1. oxidative addition reaction Mo(CO)₅ + CH₃CH₂I → Mo(C₂H₅)I(CO)₅ in the gas phase: r²SCAN-D4//ωB97X-D3(BJ) (remark: the same calculation in ωB97M-V missed its lab check on activation energies; backside and radical paths weren't searched) activation enthalpy ΔH‡ at 298 K for the singlet pathway from isolated reactants 51.4 kJ mol⁻¹
2. gas-phase reaction WO2Cl2 + SiH4 → WO2HCl + SiH3Cl: ωB97M-V//PBE0-D3(BJ) (remark: not checked against measurements) single-step enthalpy barrier at 298 K from separated reactants 104.1 kJ mol⁻¹, activation Gibbs energy ΔG‡ at 298 K and 1 bar for a single step, with separated reactants as the zero of energy 145 kJ mol⁻¹, activation Gibbs energy ΔG‡ at 500 K and 1 bar for a single step, with separated reactants as the zero of energy 174 kJ mol⁻¹, activation Gibbs energy ΔG‡ at 700 K and 1 bar for a single step, with separated reactants as the zero of energy 203 kJ mol⁻¹
3. protonolysis reaction MoO₂F₂(g) + HI(g) → MoO₂FI(g) + HF(g): CCSD(T)//ωB97X-D3(BJ) (remark: the same calculation in ωB97M-V missed its lab check on activation energies; its basis overbinds saddles with such heavy atoms, so the barrier is probably too low) activation enthalpy ΔH‡ at 298 K for the singlet pathway from isolated reactants 39.3 kJ mol⁻¹
4. gas-phase reaction Al(acac)(CH3)2 → Al(CH3C(O)CHC(CH2)O)(CH3) + CH4, acac: acetylacetonate: ωB97M(2)//PBE0-D3(BJ) (remark: the same calculation in ωB97M-V missed its lab check on main-group barriers) ΔH‡(298 K), single step 227.2 kJ mol⁻¹